DFT-r2SCAN predicts that Pr2C2H in C2/c has a ρ of 5.57 g/cc, an E_compound − E_competing phases of -3 meV per atom and a D(E_F) of 0.29 per eV per atom.
DFT-PBEsol predicts that NbTi5C3 in C2/m, #12 has a bulk modulus B_0 of 205 GPa.
r2SCAN+U predicts that Fe-langasite NbFe3Sr3Si2O14 has an E_f of -2.79 eV/atom.
r2SCAN+rVV10 gives MgPb2Bi2 in Cmc21 a net magnetization of 0.00 μB per atom.
r2SCAN+U predicts that MnNaSi2O6 in C2/c, #15 has a r2SCAN+U BTE phonon MFP at 50% thermal conductivity accumulation at 300 K of 38.3 nm and a relative weight of four-phonon processes in the scattering of heat-conducting phonons at 300 K (r2SCAN+U Boltzmann transport) of 9.7 %.
r2SCAN+rVV10 gives CuCd2GaTe4 in I-4 an E_f of -0.41 eV/atom.
DFT-r2SCAN gives InCdSbTe in R3m, #160 a shear modulus G of 18 GPa and a modulus of elasticity in tension of 48 GPa.
optB86b-vdW gives hafnium silicon telluride in P4/nmm, #129 a theoretical bandgap of 0.00 eV.